DFT results

ligand-exchange pathway from VCl4 + Al(C2H5)3 to V(C2H5)Cl3 + Al(C2H5)2Cl in the gas phase | transition-state theory with Eckart tunneling on PBE0-D3(BJ)//ωB97X-D3(BJ) (remark: not checked against measurements; part of the path wasn't followed, so the barrier may be higher; overstated, as the saddle lies below the reactants) | log10 of the bimolecular rate constant in cm³/(molecule·s) at 100 °C (high-pressure limit): -12.4 | log10 of the bimolecular rate constant in cm³/(molecule·s) at 200 °C (high-pressure limit): -13.0 | log10 of the bimolecular rate constant in cm³/(molecule·s) at 300 °C (high-pressure limit): -13.4 | log10 of the bimolecular rate constant in cm³/(molecule·s) at 400 °C (high-pressure limit): -13.6
the gas-phase protolysis CrO2Cl2 + HI → CrO2ClI + HCl | transition-state theory with Eckart tunneling on ωB97M-V//ωB97X-D3(BJ) (remark: this method missed its lab check on rates) | log10 of the bimolecular rate constant in cm³/(molecule·s) at 100 °C (high-pressure limit): -25.3 | log10 of the bimolecular rate constant in cm³/(molecule·s) at 200 °C (high-pressure limit): -22.7 | log10 of the bimolecular rate constant in cm³/(molecule·s) at 300 °C (high-pressure limit): -21.0 | log10 of the bimolecular rate constant in cm³/(molecule·s) at 400 °C (high-pressure limit): -19.8
formation of CoH(CH3)(CO)3 from Co(CO)3 and CH4 by gas-phase oxidative addition | transition-state theory with Eckart tunneling on PBE0-D3(BJ)//ωB97X-D3(BJ) (remark: the same calculation in ωB97M-V missed its lab check on rates; may be far slower at low pressure) | log10 of the bimolecular rate constant in cm³/(molecule·s) at 100 °C (high-pressure limit): -24.8 | log10 of the bimolecular rate constant in cm³/(molecule·s) at 200 °C (high-pressure limit): -22.2 | log10 of the bimolecular rate constant in cm³/(molecule·s) at 300 °C (high-pressure limit): -20.4 | log10 of the bimolecular rate constant in cm³/(molecule·s) at 400 °C (high-pressure limit): -19.1
ligand-exchange pathway from SiH2(CH3)2 + AlH3 to SiH3CH3 + AlH2(CH3) in the gas phase | transition-state theory with Eckart tunneling on r2SCAN-D4//ωB97X-D3(BJ) (remark: not checked against measurements) | log10 of the bimolecular rate constant in cm³/(molecule·s) at 100 °C (high-pressure limit): -23.4 | log10 of the bimolecular rate constant in cm³/(molecule·s) at 200 °C (high-pressure limit): -21.3 | log10 of the bimolecular rate constant in cm³/(molecule·s) at 300 °C (high-pressure limit): -19.9 | log10 of the bimolecular rate constant in cm³/(molecule·s) at 400 °C (high-pressure limit): -18.9